Calculated properties

At the PBEsol ΔSCF on HSE06 geometries level, an N atom (bonded to 2 Si at 1.65 to 1.66 Å with an angle of 142°; 3.3 Å from the defect's centre; 2.1 Å into the amorphous Si3N4 from the interface at the N face (000-1) of GaN) at an N vacancy (charge +1; 5.3 Å into the amorphous Si3N4 from the interface at the N face (000-1) of GaN) in a stack of Si3N4 on polar GaN surfaces (remark: atoms' shifts narrowly missed their lab check; one small model of the interface; includes a wider rearrangement of the stack; atoms move off their sites; a bond of the stack has broken) shows a XPS binding-energy shift of N 1s from the same atom's defect-free value of -1.92 eV, an initial-state contribution to the N 1s core-level shift relative to the same atom without the defect of -1.84 eV and a N 1s ΔBE, final-state part (with defect minus without, same atom) of -0.08 eV.

At the r2SCAN molecular dynamics level, one impact of a neutral 4 eV Xe atom on pristine Pt(111) (45° off-normal incidence, aimed along a line 1.61 Å from one top-layer Pt atom and 0.84 Å from another, substrate temperature 0 K, depths relative to the highest substrate atom, negative above it) (remark: one trajectory, not a mean) shows a potential energy change at 1.3 fs of -0.06 eV, a potential energy change at 27.2 fs of -0.09 eV, a potential energy change at 53.7 fs of -0.11 eV, a potential energy change at 80.1 fs of -0.06 eV, a potential energy change at 107.1 fs of 0.31 eV and a potential energy change at 130.4 fs of 1.36 eV.